1. AgBiNpS4 (space group Imma), 237Np Mössbauer effect: r²SCAN+rVV10 Np isomer shift δ (vs. NpAl2) -4 mm/s
2. Ra2NpO2(PO4)2 (space group C2/m), 237Np Mössbauer spectrum: DFT (r2SCAN) Np isomer shift δ (vs. NpAl2) -50 mm/s
3. K4NpS5 (space group I4/m), 237Np Mössbauer spectrum: r²SCAN+rVV10 Np isomer shift δ (vs. NpAl2) -29 mm/s
4. F2NpO4P (space group Pmmn), 237Np Mössbauer effect: r²SCAN+rVV10 Np isomer shift δ (vs. NpAl2) -37 mm/s